Computed values

r2SCAN run on SrCaRu4As4 in P4/mmm finished: shear modulus = 50 GPa, Young's modulus = 127 GPa
r2SCAN+rVV10 run on PbB2O3F2 in P3 finished: shear modulus = 65 GPa, Young's modulus = 153 GPa
PBE run on CrN in Pm-3m finished: shear modulus = 188 GPa, Young's modulus = 469 GPa [experimental value: CrN (B1-NaCl, Fm-3m): Young's modulus = 400 GPa]
r2SCAN+rVV10 run on Cs3GaF6 in Fm-3m finished: shear modulus = 12 GPa, Young's modulus = 33 GPa
PBE run on WC-type VN in P-6m2 finished: shear modulus = 259.6 GPa, Young's modulus = 618 GPa [experimental value: VN (NaCl type, Fm-3m): shear modulus = 142 GPa, Young's modulus = 357 GPa]
r2SCAN run on TiB2 in Cmmm finished: shear modulus = 275 GPa, Young's modulus = 614 GPa [experimental value: TiB2 (P6/mmm): Young's modulus = 551 GPa (298 K); TiB2 (hexagonal, P6/mmm): shear modulus = 259 GPa (average shear modulus)]
r2SCAN run on UFeRuSi2 in P4/nmm finished: shear modulus = 82.5 GPa, Young's modulus = 205 GPa
r2SCAN run on EuRuIrAs2 in P4/nmm finished: shear modulus = 30 GPa, Young's modulus = 82 GPa
r2SCAN run on ZrMnIr2 in Fm-3m finished: shear modulus = 62 GPa, Young's modulus = 168 GPa
r2SCAN run on BaMnGe in P4/nmm finished: shear modulus = 23 GPa, Young's modulus = 56 GPa
r2SCAN+rVV10 run on Li4Eu3Sb4 in Immm finished: shear modulus = 32.5 GPa, Young's modulus = 77 GPa
r2SCAN run on Lu3Zn4 in I4/mmm finished: shear modulus = 43 GPa, Young's modulus = 107 GPa
r2SCAN run on PaAl8 in I4/mmm finished: shear modulus = 35 GPa, Young's modulus = 93 GPa
r2SCAN run on U2IrC2 in I4/mmm finished: shear modulus = 60 GPa, Young's modulus = 163 GPa
r2SCAN run on LiAg2Al in Fm-3m finished: shear modulus = 37 GPa, Young's modulus = 96 GPa
r2SCAN run on AcTaO4 in C2/c finished: shear modulus = 45 GPa, Young's modulus = 117 GPa
r2SCAN run on Li2ZnGe in F-43m finished: shear modulus = 49 GPa, Young's modulus = 114 GPa
r2SCAN run on CsLaHf2S6 in P-31m finished: shear modulus = 11 GPa, Young's modulus = 29 GPa
r2SCAN run on RuBe2 in P4/nmm finished: shear modulus = 96 GPa, Young's modulus = 248 GPa
r2SCAN run on WMoNi6 in P4/mmm finished: shear modulus = 105 GPa, Young's modulus = 278 GPa
r2SCAN run on CrNiPt in Imm2 finished: shear modulus = 101.8 GPa, Young's modulus = 260 GPa
r2SCAN run on Li5BeZnGe2 in P3m1 finished: shear modulus = 47.1 GPa, Young's modulus = 109 GPa
PBE run on EuNi2Ru2B4 in P-4 finished: shear modulus = 93 GPa, Young's modulus = 242 GPa
r2SCAN run on ZrPdCuIn in F-43m finished: shear modulus = 44 GPa, Young's modulus = 119 GPa
PBE run on ErNi2B2 in C2/c finished: shear modulus = 68.4 GPa, Young's modulus = 180 GPa
r2SCAN run on yavapaiite-type BaZr(PO4)2 finished: shear modulus = 36.2 GPa, Young's modulus = 91 GPa
r2SCAN run on Li2GeO3 in C2/c finished: shear modulus = 110.7 GPa, Young's modulus = 262 GPa
r2SCAN run on CsCl-type MnZn finished: shear modulus = 37 GPa, Young's modulus = 99 GPa
PBE run on Ga2Zr4TiN3 in R3m finished: shear modulus = 96 GPa, Young's modulus = 240 GPa
r2SCAN run on Ce4ZrO10 in R-3m finished: shear modulus = 84 GPa, Young's modulus = 221 GPa
PBE run on alpha-Cr finished: shear modulus = 127 GPa, Young's modulus = 311 GPa [experimental value: shear modulus = 115 GPa (polycrystal, 298 K), Young's modulus = 279 GPa (bcc)]
PBE run on wurtzite BeO in P63mc finished: shear modulus = 154 GPa, Young's modulus = 371 GPa [experimental value: shear modulus = 167 GPa (wurtzite), Young's modulus = 310 GPa (wurtzite, ceramic, 298 K)]